First-principles data

formula	symmetry	functional	electronic part of the relative permittivity at the r²SCAN level
Cd₅OS₄	I4̄m2	DFT-r2SCAN	5.70
BiAsO4	P21/c	DFT-r2SCAN	4.56
SrZn₂O₃	Immm	DFT-r2SCAN	4.14
MgCd₂S₃	Cmc2₁	DFT-r2SCAN	4.75
Sc₆MoO₁₂	R3̄	DFT-r2SCAN	5.13
Ba3In2O5Te	P4/mmm	DFT-r2SCAN	5.23
MgHgSe2	I-42d	DFT-r2SCAN	6.49
Sc2ZrO5	Pnma	DFT-r2SCAN	5.25
Ba3In2O6	I4/mmm	DFT-r2SCAN	4.24
ordered In₀.₈₇₅Al₀.₁₂₅As	F4̄3m	DFT-r2SCAN	11.97
CaGeTe2	Pm	DFT-r2SCAN	12.64
LiAlSi	F-43m	DFT-r2SCAN	13.26
CuAl3P2Se2	P-4m2	DFT-r2SCAN	7.11
NdZnAsO	P4/nmm	DFT-r2SCAN	8.84
Mg3TeSe2	Cmc21	DFT-r2SCAN	4.53
CsAgO	I4/mmm	DFT-r2SCAN	3.67
SrCu2O2	I41/amd	DFT-r2SCAN	5.56
S	R-3	DFT-r2SCAN	5.23
AgZn₂GaS₄	I4̄2m	DFT-r2SCAN	5.85
arsenopyrite-type FeAsTe	-	DFT-r2SCAN	21.30
MgPtF₆	R3̄	DFT-r2SCAN	2.56
SrTiTeO₆	P312	DFT-r2SCAN	3.74
AuIn₅Se₄S₄	P4̄2m	DFT-r2SCAN	7.44
CaYO(BO₃)	Pnma	DFT-r2SCAN	3.14
Na₂CN₂	C2/m	DFT-r2SCAN	2.64
LaSbS₃	Pnma	DFT-r2SCAN	8.57
NaNbS2	P63/mmc	DFT-r2SCAN	10.80
Ba3(PO4)2	R-3m	DFT-r2SCAN	3.14
ThGeO₄	I4₁/amd	DFT-r2SCAN	3.73
Zr3SiO8	P-43m	DFT-r2SCAN	4.67
Bi3SbO7	P-1	DFT-r2SCAN	5.29
RbAlF₄	P6̄2m	DFT-r2SCAN	1.97